Calculated properties

- rhombohedral Al6PAs5 (space group R3, rhombohedral), using the Ga6PAs5 cell parameters: PBE0 computed smallest direct gap 3.323 eV, median energy of the optical transitions 5.920 eV
- tetragonal Y2Ni3ZnGe4 (space group P-4m2, tetragonal), under an applied pressure of 16 GPa: GGA-PBEsol density of states within about 0.2 eV of the Fermi level 0.316 states/eV per atom
- NiPt4Ag3 (space group P3m1): GGA-PBEsol density 16.02 g/cm³, mean distance to the nearest neighbour 2.694 Å, lattice constant a 2.750 Å, lattice constant c 18.40 Å, mean distance from the Ni site to its 12 nearest neighbours 2.685 Å
- orthorhombic Mo3B4 (space group Immm, orthorhombic), using the Cr3B4 cell parameters: GGA-PBEsol density of states within about 0.2 eV of the Fermi level 0.333 states/eV per atom